Calculated properties

[DFT (r2SCAN)] HfCoSi2 in Pmma: theoretical band gap = 0.00 eV
[PBE+rVV10L] Fe3CoB2 in Fmm2, +2.4% uniaxial strain along [010]: theoretical band gap = 0.00 eV